compound & case & theory & remark & infrared intensity gained (per cell, as that of one line of the same height) [km/mol] \\
\hline
Si(100)-(2×1), with one H on each dimer atom & gain peak (mostly the Si-H stretch of SiH bonded to three Si) in the infrared difference spectrum (after less before, reacting groups only, field normal to the surface, 20 cm-1 line width) of the step Si-H* + HfI4 → Si-HfI3* + HI, 1.2 nm² cell & r²SCAN+rVV10 & not checked against measurements; this method's intensities are noisy on Si and Ge, and weak ones by twofold or more; the product may have lower forms & 5.0 \\
OH/H-terminated Ge(100)-(2×1) (one of each per dimer, all OH on the same side of the dimer row) & gain peak (mostly the Ge-H stretch of GeH bonded to three Ge) in the infrared difference spectrum (after less before, reacting groups only, field normal to the surface, 20 cm-1 line width) of the step O-H* + HfCl4 → O-HfCl3* + HCl, cell area 1.3 nm² & r²SCAN+rVV10 & not checked against measurements; this method's intensities are noisy on Si and Ge, and weak ones by twofold or more; the product may have lower forms & 22 \\
α-cristobalite SiO2(101) with 4.9 single silanols per nm² & gain peak (mostly the antisymmetric Si-O stretch of O bonded to two Si) in the infrared difference spectrum (after less before, reacting groups only, field normal to the surface, 20 cm-1 line width) of the step O-H* + Si(nPr)(OMe)3 → O-Si(nPr)(OMe)2* + MeOH, 1.6 nm² cell & r²SCAN+rVV10 & not checked against measurements; the product may have lower forms & 220 \\
hydroxyl-covered (0001) face of alpha-Al$_2$O$_3$ with 15.3 bridged OH groups/nm² & gain peak (mostly the C-H stretch of CH3 bonded to O) in the infrared difference spectrum (after less before, reacting groups only, field normal to the surface, 20 cm-1 line width) of the step O-H* + Hf(MeCp)2Me(OMe) → O-Hf(MeCp)2(OMe)* + CH4, cell area 1.4 nm² & r²SCAN+rVV10 & not checked against measurements; the product may have lower forms & 16 \\
diamond(111) with 1 ML of H (one on each surface C atom) & gain peak (mostly the bend of CH bonded to three C) in the infrared difference spectrum (after less before, reacting groups only, field normal to the surface, 20 cm-1 line width) of the step C-H* + SiMe3(NMe2) → C-SiMe3* + HNMe2, cell area 0.9 nm² & r²SCAN+rVV10 & not checked against measurements; the product may have lower forms & 15 \\
clean β-Si$_3$N$_4$(0001) surface & gain peak (mostly the symmetric C-H stretch of CH3 bonded to N) in the infrared difference spectrum (after less before, reacting groups only, field normal to the surface, 20 cm-1 line width) of the step Hf(NEtMe)4 → Hf(NEtMe)3* + NEtMe*, cell area 1.5 nm² & r²SCAN+rVV10 & not checked against measurements; the product may have lower forms & 39 \\
hydroxylated m-HfO$_2$($\bar{1}$11) with 2.3 terminal and 2.3 bridging OH groups per nm² & gain peak (mostly the antisymmetric C-H stretch of CH3 bonded to Si) in the infrared difference spectrum (after less before, reacting groups only, field normal to the surface, 20 cm-1 line width) of the step O-H* + SiMe2(NMe2)2 → O-SiMe2(NMe2)* + HNMe2, cell area 1.3 nm² & r²SCAN+rVV10 & not checked against measurements; the product may have lower forms & 10 \\
saturated AlN(10$\bar{1}$0) with one Al–NH$_2$ bond per topmost Al and one N–H bond per topmost N & gain peak (mostly the N-H stretch of hydrogen-bonded NH bonded to three Al) in the infrared difference spectrum (after less before, reacting groups only, field normal to the surface, 20 cm-1 line width) of the step N-H* + Hf(NEtMe)4 → N-Hf(NEtMe)3* + HNEtMe, cell area 0.9 nm² & r²SCAN+rVV10 & not checked against measurements; noisy force constants; the product may have lower forms & 21 \\